Simulation summary

Formula & Symmetry & System & Method & Result \\
\hline
Ru5Sn7 & I4mm, No. 107 & Bi_{Sn} center (site 3 of 3), Bi doping level: 4.76% & r²SCAN & length of lattice vector a 8.604 angstrom; c lattice constant 6.379 angstrom; avg. dopant–NN distance (5 neighbors) 2.755 angstrom; lattice volume change on a per-atom basis 0.549 % \\
CsNaHgTe2 & I-4m2, No. 119 & - & GW (G₀W₀@r2SCAN) & computed minimum vertical band gap 1.361 eV \\
(010)-oriented MnFe2Ni3 surface & Amm2, No. 38 & 5.2 Å thick layer & GGA-PBEsol & surface energy σ 2.62 J m⁻² \\
(10-10)-oriented AgSb3 surface & R-3m, No. 166 & 12.1 Å thick layer & HSE & workfunction 4.28 eV \\